Calculated properties

Calculations on In cluster with 6 atoms on Ir(111) (minimum-energy piled-up or vertical arrangement) with r²SCAN+rVV10 yield a smallest In-In separation within the cluster of 3.11 Å, a distance to the nearest surface Ir atom of 2.66 Å, a qB(cluster) of 2.23 e, a Hirshfeld net spin population N↑ − N↓ of the cluster of 0.0 Bohr magnetons and an adhesion energy of the cluster to the support, without cluster relaxation energy (positive = attractive) of 13.31 eV.
With DD-PBE0 on HSE06 geometries, we obtain for a nitrogen monovacancy complexed with a zirconium-on-aluminum substitution in wurtzite aluminium nitride (charge +1, spin 1/2, about Cs symmetry, nucleus: N with 4 Al at 1.90 to 1.96 Å and 1 Zr at 2.79 Å, 2.79 Å from the atom with the most spin) an isotropic part of the nitrogen-14 hyperfine tensor of 17.0 MHz, an axial part b of the ¹⁴N hyperfine interaction (A∥ = a_iso + 2b) of 2.23 MHz, an e²Qq/h (¹⁴N) of 0.68 MHz and a site spin magnetisation (Voronoi-cell integration) of 0.051 electrons.